[r2SCAN] H interstitial in low-density amorphous InGaZnO4 (5.24 g/cm³), mean over O sites bonded to 1 In + 2 Zn (remark: a learned potential made the glass; not checked against measurements): relative energy with respect to the average oxygen site, charge +1 = -0.38 eV